Computed values

formula, symmetry, theory, remark, result
Au1 Cu4 Zr1, "F-43m, No. 216", r2SCAN, "metallic, and in good metals electrons carry most of the heat", electronic thermal conductivity by Wiedemann Franz at 300 K 20 W/(m K); bulk over shear modulus 2.25; longitudinal sound speed 4.95 km/s; transverse sound speed 2.61 km/s; mean sound speed 2.92 km/s; Debye temperature 363 K; minimum lattice thermal conductivity 0.98 W/(m K)
Nb2MoMn, Fm-3m, r2SCAN, -, reflectance (450 nm) 60 %; reflectance (550 nm) 59 %; reflectance (633 nm) 56 %; reflectance (650 nm) 55 %
Tutton salt Tl2Mg(SO4)2·6H2O, -, r²SCAN + SOC, -, valence spin splitting 0.00 meV; valence spin splitting coefficient α 0.00 eV Å; conduction spin splitting 0.00 meV; conduction spin splitting coefficient α 0.00 eV Å
Au1 Ca2 Zn1, "Amm2, No. 38", r2SCAN, -, permittivity at 633 nm (ε1) -11; permittivity at 633 nm (ε2) 7.2
MgZn, Pm-3m, r2SCAN, -, states at the Fermi level 0.29 per eV per atom
Sc6Rh2Au, Immm, r2SCAN, -, states at the Fermi level per eV per atom of its element (Sc 3d) 0.93; states at the Fermi level per eV per atom of its element (Rh 4d) 0.17; states at the Fermi level per eV per atom of its element (Au 5d) 0.075
Au4 Ba3 Zn7, "C2/m, No. 12", r2SCAN, -, states at the Fermi level per eV per atom of its element (Ba 5d) 0.67; states at the Fermi level per eV per atom of its element (Au 5d) 0.049; states at the Fermi level per eV per atom of its element (Zn 3d) 0.005
Co7 Fe1 Ni4, "P-1, No. 2", r2SCAN, -, site moments (Fe) 2.96 μB
Pu1 Rb2 Sc1 Te4, "P2/m, No. 10", r²SCAN+rVV10, -, energy above hull 12 meV/atom; cohesive energy 3.90 eV/atom; density 5.57 g/cm³; formation energy with spin-orbit coupling -1.435 eV/atom
Nb2 Ru2 Zn1, "Cmcm, No. 63", r2SCAN, -, permittivity at 633 nm (ε1) 16; permittivity at 633 nm (ε2) 33
Fe7 H4 O24 P6, "P-1, No. 2", r²SCAN+U, -, mean Bader charge (Fe) 1.55 e; mean Bader charge (H) 0.66 e; mean Bader charge (P) 3.88 e; mean Bader charge (O) -1.53 e
Gd1 Mg1 Rb1 Se3, "Cmcm, No. 63", r²SCAN+rVV10, -, nearest neighbours (Mg–Se) 2.52 Å; nearest neighbours (Gd–Se) 2.91 Å; nearest neighbours (Rb–Se) 3.46 Å
C2 Zr3, "P-3m1, No. 164", r2SCAN, -, volume 15.8 Å³/atom
Cu1 S2 Sc1, "P2/m, No. 10", r2SCAN, -, formation energy -1.49 eV/atom
Cl6 Cu2 Ru1, "R-3, No. 148", r2SCAN, -, Curie temperature 157 K; mean field temperature 213 K; Curie Weiss temperature 213 K; magnon bandwidth 79 meV
Au1 Cu2 Zn5, "Fmmm, No. 69", r2SCAN, -, interband ε2 (3 eV) 9.3; interband ε2 (5 eV) 4.6